Computed values

La2 Pb1 Pd2 (P4/mbm) / DFT-r2SCAN / shear modulus G: 28.7 GPa / Young's modulus: 76.4 GPa / Poisson's ratio (μ): 0.33 / crystal density: 9.16 g/cc / B: 76.1 GPa / universal anisotropy index A^U: 0.08
Ir1 Rh1 V6 (Pm-3) / DFT-r2SCAN / shear modulus G: 125 GPa / Young's modulus: 321 GPa / Poisson's ratio (μ): 0.28 / crystal density: 9.30 g/cc / B: 245 GPa / universal anisotropy index A^U: 0.26
Cu1 Sc1 Se3 Sn1 (P2<sub>1</sub>/m) / DFT-r2SCAN / shear modulus G: 23.3 GPa / Young's modulus: 59.1 GPa / Poisson's ratio (μ): 0.27 / crystal density: 5.68 g/cc / B: 42.4 GPa / universal anisotropy index A^U: 1.0
Br3 In1 Rb1 (P-3) / r2SCAN+rVV10 / shear modulus G: 6.4 GPa / Young's modulus: 16.9 GPa / Poisson's ratio (μ): 0.31 / crystal density: 4.12 g/cc / B: 15.1 GPa / universal anisotropy index A^U: 1.4